Relaxed structures from a DFT study of an adlayer of CH3 on Al-terminated NiAl(100)

They can include metastable forms and reference structures, such as a clean host or a free molecule. Learned potentials proposed many of the starting structures, and made any amorphous part.

A slab (Al48CH3Ni36), relaxed in rev-vdW-DF2 with the first 48 atoms held:
88
Lattice="10.3862 0 0 -3.9947 9.5872 0 0 0 25" pbc="T T F"
Al 1.997 0.4 6
Al 5.992 1.198 6
Al -0.399 1.997 6
Al 3.595 2.796 6
Al 7.59 3.595 6
Al 1.198 4.394 6
Al 5.193 5.193 6
Al -1.198 5.992 6
Al 2.796 6.791 6
Al 6.791 7.59 6
Al 0.399 8.389 6
Al 4.394 9.188 6
Ni 0 0 7.44
Ni 3.995 0.799 7.44
Ni 7.989 1.598 7.44
Ni 1.598 2.397 7.44
Ni 5.593 3.196 7.44
Ni -0.799 3.995 7.44
Ni 3.196 4.794 7.44
Ni 7.19 5.593 7.44
Ni 0.799 6.392 7.44
Ni 4.794 7.19 7.44
Ni -1.598 7.989 7.44
Ni 2.397 8.788 7.44
Al 1.997 0.4 8.881
Al 5.992 1.198 8.881
Al -0.399 1.997 8.881
Al 3.595 2.796 8.881
Al 7.59 3.595 8.881
Al 1.198 4.394 8.881
Al 5.193 5.193 8.881
Al -1.198 5.992 8.881
Al 2.796 6.791 8.881
Al 6.791 7.59 8.881
Al 0.399 8.389 8.881
Al 4.394 9.188 8.881
Ni 0 0 10.321
Ni 3.995 0.799 10.321
Ni 7.989 1.598 10.321
Ni 1.598 2.397 10.321
Ni 5.593 3.196 10.321
Ni -0.799 3.995 10.321
Ni 3.196 4.794 10.321
Ni 7.19 5.593 10.321
Ni 0.799 6.392 10.321
Ni 4.794 7.19 10.321
Ni -1.598 7.989 10.321
Ni 2.397 8.788 10.321
Al 1.999 0.424 11.778
Al 5.987 1.202 11.761
Al -0.389 2.012 11.774
Al 3.595 2.796 11.787
Al 7.612 3.606 11.778
Al 1.199 4.393 11.789
Al 5.17 5.182 11.778
Al -1.199 5.992 11.786
Al 2.787 6.776 11.773
Al 6.796 7.586 11.759
Al 0.398 8.364 11.778
Al 4.394 9.189 11.75
Ni 7.986 1.585 13.21
Ni 4.794 7.205 13.206
Ni 2.409 8.794 13.21
Ni 6.38 9.579 13.206
Ni 4.018 0.752 13.251
Ni 1.587 2.464 13.334
Ni 5.644 3.193 13.255
Ni -0.734 4.01 13.326
Ni 3.132 4.777 13.329
Ni 7.141 5.598 13.251
Ni 0.808 6.328 13.321
Ni -1.622 8.031 13.255
Al 1.984 0.434 14.614
Al 6.013 1.183 14.616
Al -0.431 1.949 14.594
Al 3.653 2.756 14.588
Al 7.629 3.599 14.616
Al 5.156 5.194 14.614
Al -1.253 6.027 14.593
Al 2.826 6.835 14.597
Al 6.767 7.604 14.615
Al 0.413 8.352 14.616
Al 4.395 9.187 14.618
Al 1.197 4.398 14.874
C 1.197 4.391 16.872
H 0.395 3.749 17.272
H 2.153 4.016 17.272
H 1.043 5.406 17.276

A slab (Al48C6H18Ni36), relaxed in rev-vdW-DF2 with the first 48 atoms held:
108
Lattice="10.3862 0 0 -3.9947 9.5872 0 0 0 25" pbc="T T F"
Al 1.997 0.4 6
Al 5.992 1.198 6
Al -0.399 1.997 6
Al 3.595 2.796 6
Al 7.59 3.595 6
Al 1.198 4.394 6
Al 5.193 5.193 6
Al -1.198 5.992 6
Al 2.796 6.791 6
Al 6.791 7.59 6
Al 0.399 8.389 6
Al 4.394 9.188 6
Ni 0 0 7.44
Ni 3.995 0.799 7.44
Ni 7.989 1.598 7.44
Ni 1.598 2.397 7.44
Ni 5.593 3.196 7.44
Ni -0.799 3.995 7.44
Ni 3.196 4.794 7.44
Ni 7.19 5.593 7.44
Ni 0.799 6.392 7.44
Ni 4.794 7.19 7.44
Ni -1.598 7.989 7.44
Ni 2.397 8.788 7.44
Al 1.997 0.4 8.881
Al 5.992 1.198 8.881
Al -0.399 1.997 8.881
Al 3.595 2.796 8.881
Al 7.59 3.595 8.881
Al 1.198 4.394 8.881
Al 5.193 5.193 8.881
Al -1.198 5.992 8.881
Al 2.796 6.791 8.881
Al 6.791 7.59 8.881
Al 0.399 8.389 8.881
Al 4.394 9.188 8.881
Ni 0 0 10.321
Ni 3.995 0.799 10.321
Ni 7.989 1.598 10.321
Ni 1.598 2.397 10.321
Ni 5.593 3.196 10.321
Ni -0.799 3.995 10.321
Ni 3.196 4.794 10.321
Ni 7.19 5.593 10.321
Ni 0.799 6.392 10.321
Ni 4.794 7.19 10.321
Ni -1.598 7.989 10.321
Ni 2.397 8.788 10.321
Al -0.422 2.012 11.744
Al 3.595 2.797 11.719
Al 7.612 3.58 11.744
Al 2.773 6.806 11.749
Al 6.791 7.59 11.719
Al 0.422 8.373 11.749
Al 1.998 0.399 11.773
Al 5.972 1.21 11.764
Al 1.218 4.383 11.764
Al 5.192 5.194 11.773
Al -1.216 6.006 11.764
Al 4.412 9.174 11.764
Ni 0.007 0.031 13.227
Ni 3.991 0.767 13.23
Ni 7.923 1.498 13.24
Ni 1.571 2.381 13.224
Ni 5.618 3.214 13.226
Ni -0.733 4.094 13.243
Ni 3.202 4.824 13.231
Ni 7.186 5.561 13.225
Ni 0.735 6.295 13.249
Ni 4.766 7.175 13.23
Ni -1.572 8.007 13.232
Ni 2.461 8.885 13.251
Al 3.594 2.794 14.408
Al 6.789 7.588 14.408
Al -0.462 2.038 14.477
Al 7.652 3.553 14.476
Al 2.737 6.83 14.489
Al 0.458 8.349 14.49
Al 1.995 0.401 14.758
Al 5.943 1.235 14.767
Al 1.248 4.36 14.767
Al 5.194 5.191 14.758
Al -1.25 6.025 14.767
Al 4.446 9.157 14.767
C 1.957 0.411 16.762
C 5.817 1.361 16.765
C 1.382 4.249 16.765
C 5.218 5.16 16.762
C -1.408 6.104 16.765
C 4.608 9.089 16.765
H 1.261 1.172 17.149
H 4.952 1.975 17.066
H 2.226 3.605 17.067
H 6.171 4.765 17.149
H -2.322 6.644 17.065
H 5.512 8.534 17.067
H 5.697 0.373 17.239
H 8.684 0.507 17.207
H 2.95 0.629 17.189
H 6.71 1.831 17.206
H 0.475 3.819 17.219
H 4.413 4.529 17.173
H -1.469 5.101 17.216
H 1.545 5.236 17.227
H 5.085 6.168 17.188
H -0.556 6.624 17.23
H 3.745 8.591 17.237
H -2.357 9.027 17.173

A slab (Al48C6H18Ni36), relaxed in rev-vdW-DF2 with the first 48 atoms held:
108
Lattice="10.3862 0 0 -3.9947 9.5872 0 0 0 25" pbc="T T F"
Al 1.997 0.4 6
Al 5.992 1.198 6
Al -0.399 1.997 6
Al 3.595 2.796 6
Al 7.59 3.595 6
Al 1.198 4.394 6
Al 5.193 5.193 6
Al -1.198 5.992 6
Al 2.796 6.791 6
Al 6.791 7.59 6
Al 0.399 8.389 6
Al 4.394 9.188 6
Ni 0 0 7.44
Ni 3.995 0.799 7.44
Ni 7.989 1.598 7.44
Ni 1.598 2.397 7.44
Ni 5.593 3.196 7.44
Ni -0.799 3.995 7.44
Ni 3.196 4.794 7.44
Ni 7.19 5.593 7.44
Ni 0.799 6.392 7.44
Ni 4.794 7.19 7.44
Ni -1.598 7.989 7.44
Ni 2.397 8.788 7.44
Al 1.997 0.4 8.881
Al 5.992 1.198 8.881
Al -0.399 1.997 8.881
Al 3.595 2.796 8.881
Al 7.59 3.595 8.881
Al 1.198 4.394 8.881
Al 5.193 5.193 8.881
Al -1.198 5.992 8.881
Al 2.796 6.791 8.881
Al 6.791 7.59 8.881
Al 0.399 8.389 8.881
Al 4.394 9.188 8.881
Ni 0 0 10.321
Ni 3.995 0.799 10.321
Ni 7.989 1.598 10.321
Ni 1.598 2.397 10.321
Ni 5.593 3.196 10.321
Ni -0.799 3.995 10.321
Ni 3.196 4.794 10.321
Ni 7.19 5.593 10.321
Ni 0.799 6.392 10.321
Ni 4.794 7.19 10.321
Ni -1.598 7.989 10.321
Ni 2.397 8.788 10.321
Al 1.986 0.382 11.746
Al 6.003 1.215 11.747
Al 7.578 3.578 11.747
Al 1.21 4.411 11.746
Al 2.785 6.774 11.746
Al 6.802 7.607 11.746
Al -0.388 2.015 11.761
Al 3.583 2.778 11.761
Al 5.205 5.211 11.761
Al -1.21 5.974 11.761
Al 0.411 8.407 11.761
Al 4.382 9.17 11.761
Ni 10.287 0.066 13.249
Ni 3.995 0.799 13.232
Ni 8.088 1.532 13.249
Ni 1.598 2.396 13.232
Ni 5.493 3.262 13.249
Ni -0.799 3.994 13.232
Ni 3.294 4.728 13.248
Ni 7.19 5.593 13.232
Ni 0.7 6.457 13.249
Ni 4.794 7.191 13.232
Ni -1.498 7.923 13.249
Ni 2.397 8.788 13.232
Al 1.96 0.343 14.462
Al 6.029 1.255 14.462
Al 7.553 3.539 14.462
Al 1.235 4.45 14.462
Al 2.759 6.735 14.462
Al 6.828 7.646 14.462
Al -0.358 2.058 14.773
Al 3.554 2.735 14.773
Al 5.234 5.255 14.774
Al -1.239 5.931 14.773
Al 0.441 8.45 14.774
Al 4.353 9.126 14.774
C -0.27 2.191 16.769
C 3.466 2.603 16.769
C 5.321 5.386 16.77
C -1.327 5.799 16.77
C 0.528 8.581 16.77
C 4.266 8.996 16.771
H 2.876 1.724 17.078
H 0.322 3.068 17.078
H -1.924 4.926 17.079
H 5.911 6.264 17.081
H 3.672 8.12 17.082
H 1.126 9.454 17.08
H 7.791 0.296 17.224
H 0.201 1.305 17.224
H 9.117 2.299 17.222
H 4.465 2.5 17.222
H 2.991 3.488 17.223
H 5.794 4.5 17.224
H 4.322 5.49 17.222
H -0.328 5.686 17.221
H -1.792 6.689 17.223
H 0.994 7.691 17.224
H -0.47 8.694 17.222
H 5.265 8.888 17.222

A slab (Al48C6H18Ni36), relaxed in rev-vdW-DF2 with the first 48 atoms held:
108
Lattice="10.3862 0 0 -3.9947 9.5872 0 0 0 25" pbc="T T F"
Al 1.997 0.4 6
Al 5.992 1.198 6
Al -0.399 1.997 6
Al 3.595 2.796 6
Al 7.59 3.595 6
Al 1.198 4.394 6
Al 5.193 5.193 6
Al -1.198 5.992 6
Al 2.796 6.791 6
Al 6.791 7.59 6
Al 0.399 8.389 6
Al 4.394 9.188 6
Ni 0 0 7.44
Ni 3.995 0.799 7.44
Ni 7.989 1.598 7.44
Ni 1.598 2.397 7.44
Ni 5.593 3.196 7.44
Ni -0.799 3.995 7.44
Ni 3.196 4.794 7.44
Ni 7.19 5.593 7.44
Ni 0.799 6.392 7.44
Ni 4.794 7.19 7.44
Ni -1.598 7.989 7.44
Ni 2.397 8.788 7.44
Al 1.997 0.4 8.881
Al 5.992 1.198 8.881
Al -0.399 1.997 8.881
Al 3.595 2.796 8.881
Al 7.59 3.595 8.881
Al 1.198 4.394 8.881
Al 5.193 5.193 8.881
Al -1.198 5.992 8.881
Al 2.796 6.791 8.881
Al 6.791 7.59 8.881
Al 0.399 8.389 8.881
Al 4.394 9.188 8.881
Ni 0 0 10.321
Ni 3.995 0.799 10.321
Ni 7.989 1.598 10.321
Ni 1.598 2.397 10.321
Ni 5.593 3.196 10.321
Ni -0.799 3.995 10.321
Ni 3.196 4.794 10.321
Ni 7.19 5.593 10.321
Ni 0.799 6.392 10.321
Ni 4.794 7.19 10.321
Ni -1.598 7.989 10.321
Ni 2.397 8.788 10.321
Al -0.422 2.013 11.749
Al 3.595 2.796 11.719
Al 7.613 3.58 11.749
Al 2.774 6.806 11.743
Al 6.791 7.59 11.719
Al 0.421 8.374 11.743
Al 1.996 0.4 11.773
Al 5.974 1.212 11.764
Al 1.216 4.38 11.764
Al 5.194 5.192 11.773
Al -1.218 6.003 11.764
Al 4.414 9.177 11.764
Ni 0.005 0.032 13.231
Ni 3.988 0.768 13.225
Ni 1.571 2.38 13.231
Ni 5.62 3.212 13.231
Ni 3.202 4.824 13.225
Ni 7.185 5.561 13.231
Ni 0.732 6.292 13.241
Ni 4.768 7.173 13.225
Ni -1.572 8.007 13.225
Ni 2.463 8.888 13.24
Ni 7.925 1.502 13.251
Ni -0.735 4.091 13.251
Al 3.595 2.797 14.408
Al 6.791 7.591 14.408
Al -0.459 2.037 14.491
Al 7.649 3.556 14.491
Al 2.734 6.832 14.475
Al 0.462 8.348 14.475
Al 1.999 0.398 14.758
Al 5.94 1.23 14.767
Al 1.25 4.362 14.767
Al 5.191 5.195 14.758
Al -1.248 6.028 14.767
Al 4.443 9.152 14.767
C 2.037 0.379 16.762
C 5.776 1.299 16.765
C 1.413 4.291 16.765
C 5.156 5.221 16.762
C -1.377 6.151 16.765
C 4.569 9.026 16.765
H 4.861 1.836 17.065
H 2.332 3.759 17.065
H 4.271 5.758 17.143
H -2.221 6.794 17.065
H 5.419 8.39 17.065
H -1.136 9.339 17.145
H 5.713 0.293 17.209
H 8.71 0.424 17.237
H 2.176 1.389 17.18
H 6.628 1.815 17.236
H 0.564 3.768 17.235
H 5.128 4.204 17.185
H -1.533 5.166 17.235
H 1.469 5.296 17.212
H 6.045 5.719 17.181
H -0.47 6.588 17.212
H 3.666 8.579 17.208
H -2.895 9.57 17.185

A slab (Al48C6H18Ni36), relaxed in rev-vdW-DF2 with the first 48 atoms held:
108
Lattice="10.3862 0 0 -3.9947 9.5872 0 0 0 25" pbc="T T F"
Al 1.997 0.4 6
Al 5.992 1.198 6
Al -0.399 1.997 6
Al 3.595 2.796 6
Al 7.59 3.595 6
Al 1.198 4.394 6
Al 5.193 5.193 6
Al -1.198 5.992 6
Al 2.796 6.791 6
Al 6.791 7.59 6
Al 0.399 8.389 6
Al 4.394 9.188 6
Ni 0 0 7.44
Ni 3.995 0.799 7.44
Ni 7.989 1.598 7.44
Ni 1.598 2.397 7.44
Ni 5.593 3.196 7.44
Ni -0.799 3.995 7.44
Ni 3.196 4.794 7.44
Ni 7.19 5.593 7.44
Ni 0.799 6.392 7.44
Ni 4.794 7.19 7.44
Ni -1.598 7.989 7.44
Ni 2.397 8.788 7.44
Al 1.997 0.4 8.881
Al 5.992 1.198 8.881
Al -0.399 1.997 8.881
Al 3.595 2.796 8.881
Al 7.59 3.595 8.881
Al 1.198 4.394 8.881
Al 5.193 5.193 8.881
Al -1.198 5.992 8.881
Al 2.796 6.791 8.881
Al 6.791 7.59 8.881
Al 0.399 8.389 8.881
Al 4.394 9.188 8.881
Ni 0 0 10.321
Ni 3.995 0.799 10.321
Ni 7.989 1.598 10.321
Ni 1.598 2.397 10.321
Ni 5.593 3.196 10.321
Ni -0.799 3.995 10.321
Ni 3.196 4.794 10.321
Ni 7.19 5.593 10.321
Ni 0.799 6.392 10.321
Ni 4.794 7.19 10.321
Ni -1.598 7.989 10.321
Ni 2.397 8.788 10.321
Al 3.561 2.808 11.744
Al 7.581 3.618 11.736
Al 1.208 4.372 11.736
Al 5.227 5.181 11.743
Al 0.386 8.384 11.729
Al 4.408 9.192 11.729
Al 2.007 0.38 11.773
Al 5.991 1.171 11.752
Al -0.419 1.988 11.78
Al -1.178 6.002 11.78
Al 2.797 6.819 11.752
Al 6.782 7.609 11.773
Ni 3.988 0.829 13.227
Ni 7.944 1.634 13.225
Ni 5.556 3.075 13.184
Ni -0.799 3.995 13.218
Ni 3.233 4.914 13.184
Ni 0.844 6.355 13.226
Ni 4.8 7.16 13.226
Ni 2.397 8.789 13.226
Ni 0.059 0.011 13.296
Ni 1.522 2.28 13.26
Ni 7.266 5.71 13.259
Ni -1.656 7.978 13.296
Al 0.392 8.375 14.427
Al 4.403 9.201 14.425
Al 3.539 2.873 14.489
Al 7.539 3.651 14.457
Al 1.25 4.338 14.458
Al 5.25 5.116 14.488
Al 2.058 0.393 14.786
Al 5.979 1.17 14.761
Al -0.472 2.015 14.762
Al -1.127 5.974 14.763
Al 2.81 6.82 14.762
Al 6.731 7.596 14.785
C 2.318 0.475 16.773
C 5.987 1.177 16.765
C -0.625 2.147 16.759
C -0.979 5.84 16.759
C 2.814 6.812 16.765
C 6.471 7.513 16.772
H 2.768 1.436 17.075
H 8.921 2.798 17.051
H -0.147 5.178 17.052
H 6.047 6.541 17.076
H 5.762 8.288 17.108
H -0.989 9.269 17.111
H 5.446 0.312 17.182
H 7.013 1.144 17.165
H 9.587 1.164 17.226
H 5.51 2.085 17.169
H 0.285 2.568 17.216
H -1.894 5.429 17.215
H 3.397 5.966 17.167
H 1.793 6.726 17.172
H -0.794 6.821 17.228
H 3.252 7.735 17.178
H 1.382 0.358 17.335
H -2.983 7.656 17.335

A slab (Al48C7H21Ni36), relaxed in rev-vdW-DF2 with the first 48 atoms held:
112
Lattice="10.3862 0 0 -3.9947 9.5872 0 0 0 25" pbc="T T F"
Al 1.997 0.4 6
Al 5.992 1.198 6
Al -0.399 1.997 6
Al 3.595 2.796 6
Al 7.59 3.595 6
Al 1.198 4.394 6
Al 5.193 5.193 6
Al -1.198 5.992 6
Al 2.796 6.791 6
Al 6.791 7.59 6
Al 0.399 8.389 6
Al 4.394 9.188 6
Ni 0 0 7.44
Ni 3.995 0.799 7.44
Ni 7.989 1.598 7.44
Ni 1.598 2.397 7.44
Ni 5.593 3.196 7.44
Ni -0.799 3.995 7.44
Ni 3.196 4.794 7.44
Ni 7.19 5.593 7.44
Ni 0.799 6.392 7.44
Ni 4.794 7.19 7.44
Ni -1.598 7.989 7.44
Ni 2.397 8.788 7.44
Al 1.997 0.4 8.881
Al 5.992 1.198 8.881
Al -0.399 1.997 8.881
Al 3.595 2.796 8.881
Al 7.59 3.595 8.881
Al 1.198 4.394 8.881
Al 5.193 5.193 8.881
Al -1.198 5.992 8.881
Al 2.796 6.791 8.881
Al 6.791 7.59 8.881
Al 0.399 8.389 8.881
Al 4.394 9.188 8.881
Ni 0 0 10.321
Ni 3.995 0.799 10.321
Ni 7.989 1.598 10.321
Ni 1.598 2.397 10.321
Ni 5.593 3.196 10.321
Ni -0.799 3.995 10.321
Ni 3.196 4.794 10.321
Ni 7.19 5.593 10.321
Ni 0.799 6.392 10.321
Ni 4.794 7.19 10.321
Ni -1.598 7.989 10.321
Ni 2.397 8.788 10.321
Al -0.424 2.013 11.728
Al 3.594 2.777 11.711
Al 7.617 3.577 11.722
Al 5.196 5.192 11.748
Al 2.781 6.802 11.722
Al 6.809 7.598 11.713
Al 2.003 0.395 11.784
Al 5.962 1.197 11.765
Al 1.217 4.407 11.76
Al -1.21 6.02 11.764
Al 0.414 8.38 11.778
Al 4.388 9.165 11.762
Ni 10.367 0.032 13.195
Ni 7.904 1.473 13.223
Ni 1.559 2.4 13.191
Ni 5.62 3.217 13.18
Ni -0.716 4.12 13.221
Ni 3.223 4.787 13.186
Ni 7.184 5.559 13.188
Ni 4.811 7.168 13.186
Ni 3.997 0.719 13.29
Ni 0.742 6.385 13.271
Ni -1.524 8.017 13.287
Ni 2.379 8.845 13.28
Al -0.475 2.047 14.439
Al 3.596 2.774 14.395
Al 7.656 3.551 14.418
Al 2.797 6.79 14.412
Al 6.812 7.596 14.399
Al 1.946 0.433 14.746
Al 1.26 4.384 14.737
Al 5.201 5.186 14.72
Al 4.426 9.134 14.741
Al 5.966 1.271 14.758
Al -1.265 5.991 14.759
Al 0.44 8.361 14.79
C 1.768 0.545 16.741
C 6.069 1.715 16.72
C 1.456 4.215 16.728
C 5.058 5.245 16.72
C -1.574 5.769 16.733
C 4.633 8.992 16.733
C 0.577 8.248 16.783
H 6.614 2.662 16.884
H 0.952 1.227 17.033
H 2.314 3.574 16.99
H 8.318 4.806 16.954
H 4.302 5.983 17.037
H 5.478 8.335 17.001
H 4.755 4.275 17.144
H -2.235 6.562 17.123
H 1.245 7.419 17.072
H 8.824 0.383 17.201
H 2.689 0.916 17.219
H 5.065 1.857 17.156
H 0.566 3.764 17.194
H 1.626 5.188 17.217
H 6.006 5.528 17.203
H 3.735 8.569 17.213
H -2.452 9.152 17.191
H 0.986 9.165 17.222
H 6.581 0.946 17.312
H -0.647 5.799 17.32
H -0.394 8.062 17.26

A slab (Al48C7H21Ni36), relaxed in rev-vdW-DF2 with the first 48 atoms held:
112
Lattice="10.3862 0 0 -3.9947 9.5872 0 0 0 25" pbc="T T F"
Al 1.997 0.4 6
Al 5.992 1.198 6
Al -0.399 1.997 6
Al 3.595 2.796 6
Al 7.59 3.595 6
Al 1.198 4.394 6
Al 5.193 5.193 6
Al -1.198 5.992 6
Al 2.796 6.791 6
Al 6.791 7.59 6
Al 0.399 8.389 6
Al 4.394 9.188 6
Ni 0 0 7.44
Ni 3.995 0.799 7.44
Ni 7.989 1.598 7.44
Ni 1.598 2.397 7.44
Ni 5.593 3.196 7.44
Ni -0.799 3.995 7.44
Ni 3.196 4.794 7.44
Ni 7.19 5.593 7.44
Ni 0.799 6.392 7.44
Ni 4.794 7.19 7.44
Ni -1.598 7.989 7.44
Ni 2.397 8.788 7.44
Al 1.997 0.4 8.881
Al 5.992 1.198 8.881
Al -0.399 1.997 8.881
Al 3.595 2.796 8.881
Al 7.59 3.595 8.881
Al 1.198 4.394 8.881
Al 5.193 5.193 8.881
Al -1.198 5.992 8.881
Al 2.796 6.791 8.881
Al 6.791 7.59 8.881
Al 0.399 8.389 8.881
Al 4.394 9.188 8.881
Ni 0 0 10.321
Ni 3.995 0.799 10.321
Ni 7.989 1.598 10.321
Ni 1.598 2.397 10.321
Ni 5.593 3.196 10.321
Ni -0.799 3.995 10.321
Ni 3.196 4.794 10.321
Ni 7.19 5.593 10.321
Ni 0.799 6.392 10.321
Ni 4.794 7.19 10.321
Ni -1.598 7.989 10.321
Ni 2.397 8.788 10.321
Al -0.425 2.013 11.729
Al 3.594 2.777 11.711
Al 7.617 3.577 11.722
Al 5.196 5.193 11.748
Al 2.781 6.802 11.722
Al 6.809 7.598 11.713
Al 2.003 0.395 11.784
Al 5.962 1.197 11.765
Al 1.217 4.407 11.76
Al -1.21 6.02 11.764
Al 0.414 8.38 11.778
Al 4.389 9.166 11.762
Ni 10.367 0.033 13.196
Ni 7.903 1.473 13.225
Ni 1.559 2.4 13.191
Ni 5.619 3.217 13.179
Ni -0.716 4.121 13.222
Ni 3.222 4.787 13.186
Ni 7.184 5.559 13.189
Ni 4.811 7.168 13.186
Ni 3.997 0.719 13.29
Ni 0.743 6.385 13.268
Ni -1.524 8.017 13.286
Ni 2.38 8.845 13.279
Al -0.476 2.047 14.44
Al 3.596 2.774 14.394
Al 7.655 3.552 14.419
Al 2.797 6.79 14.411
Al 6.812 7.596 14.399
Al 1.947 0.432 14.745
Al 1.26 4.384 14.737
Al 5.2 5.186 14.72
Al 4.426 9.134 14.741
Al 5.965 1.271 14.758
Al -1.265 5.992 14.758
Al 0.442 8.36 14.788
C 1.771 0.54 16.741
C 6.056 1.717 16.719
C 1.452 4.208 16.728
C 5.053 5.246 16.72
C -1.573 5.784 16.734
C 4.634 8.994 16.733
C 0.596 8.233 16.779
H 6.567 2.683 16.882
H 0.961 1.227 17.036
H 2.3 3.552 16.988
H 8.316 4.824 16.96
H 4.306 5.994 17.034
H 5.478 8.336 17
H 4.736 4.28 17.143
H -2.232 6.581 17.119
H 1.204 7.355 17.054
H 8.827 0.386 17.199
H 2.695 0.904 17.219
H 5.049 1.822 17.159
H 0.554 3.77 17.192
H 1.639 5.176 17.22
H 6.003 5.517 17.206
H 3.736 8.572 17.214
H -2.455 9.148 17.189
H 1.083 9.115 17.212
H 6.599 0.968 17.31
H -0.647 5.815 17.321
H -0.378 8.118 17.272

A slab (Al48C7H21Ni36), relaxed in rev-vdW-DF2 with the first 48 atoms held:
112
Lattice="10.3862 0 0 -3.9947 9.5872 0 0 0 25" pbc="T T F"
Al 1.997 0.4 6
Al 5.992 1.198 6
Al -0.399 1.997 6
Al 3.595 2.796 6
Al 7.59 3.595 6
Al 1.198 4.394 6
Al 5.193 5.193 6
Al -1.198 5.992 6
Al 2.796 6.791 6
Al 6.791 7.59 6
Al 0.399 8.389 6
Al 4.394 9.188 6
Ni 0 0 7.44
Ni 3.995 0.799 7.44
Ni 7.989 1.598 7.44
Ni 1.598 2.397 7.44
Ni 5.593 3.196 7.44
Ni -0.799 3.995 7.44
Ni 3.196 4.794 7.44
Ni 7.19 5.593 7.44
Ni 0.799 6.392 7.44
Ni 4.794 7.19 7.44
Ni -1.598 7.989 7.44
Ni 2.397 8.788 7.44
Al 1.997 0.4 8.881
Al 5.992 1.198 8.881
Al -0.399 1.997 8.881
Al 3.595 2.796 8.881
Al 7.59 3.595 8.881
Al 1.198 4.394 8.881
Al 5.193 5.193 8.881
Al -1.198 5.992 8.881
Al 2.796 6.791 8.881
Al 6.791 7.59 8.881
Al 0.399 8.389 8.881
Al 4.394 9.188 8.881
Ni 0 0 10.321
Ni 3.995 0.799 10.321
Ni 7.989 1.598 10.321
Ni 1.598 2.397 10.321
Ni 5.593 3.196 10.321
Ni -0.799 3.995 10.321
Ni 3.196 4.794 10.321
Ni 7.19 5.593 10.321
Ni 0.799 6.392 10.321
Ni 4.794 7.19 10.321
Ni -1.598 7.989 10.321
Ni 2.397 8.788 10.321
Al 3.577 2.769 11.724
Al 7.607 3.58 11.716
Al 5.166 5.184 11.729
Al -1.219 5.998 11.74
Al 2.792 6.805 11.703
Al 6.818 7.618 11.728
Al 1.993 0.418 11.797
Al 5.988 1.208 11.771
Al -0.414 1.994 11.771
Al 1.211 4.384 11.757
Al 0.423 8.387 11.76
Al 4.406 9.18 11.774
Ni 7.078 5.564 13.14
Ni 5.58 3.212 13.182
Ni -0.723 3.992 13.215
Ni 3.197 4.789 13.181
Ni 0.773 6.366 13.18
Ni 4.841 7.169 13.178
Ni -1.501 8.066 13.239
Ni 2.411 8.857 13.246
Ni -0.012 0.056 13.283
Ni 4.025 0.729 13.274
Ni 7.987 1.536 13.257
Ni 1.5 2.401 13.294
Al 3.569 2.776 14.416
Al 7.612 3.616 14.408
Al 2.805 6.801 14.375
Al 6.86 7.585 14.439
Al -1.282 5.982 14.476
Al 5.99 1.265 14.744
Al 1.235 4.447 14.742
Al 5.168 5.181 14.723
Al 0.461 8.321 14.749
Al 4.411 9.105 14.743
Al 1.998 0.418 14.768
Al -0.472 2.033 14.766
C 5.877 1.574 16.725
C -0.803 2.346 16.725
C 1.504 4.631 16.724
C 5.359 5.18 16.72
C 0.586 8.005 16.727
C 4.41 8.713 16.716
C 1.891 0.281 16.763
H 8.977 3.26 16.865
H 3.993 7.713 16.921
H 4.946 2.108 16.984
H 6.087 4.421 17.045
H 2.175 5.472 16.962
H -0.068 7.172 17.034
H 1.61 7.736 17.03
H 0.892 0.556 17.123
H 6.711 2.193 17.093
H 1.97 3.722 17.14
H 5.719 6.152 17.093
H 5.435 8.715 17.126
H -1.91 8.837 17.091
H 9.035 1.517 17.188
H 4.413 4.96 17.241
H 5.884 0.641 17.303
H 2.618 0.932 17.277
H 0.12 2.499 17.298
H 0.567 4.802 17.273
H 0.294 8.884 17.314
H 3.821 9.431 17.3
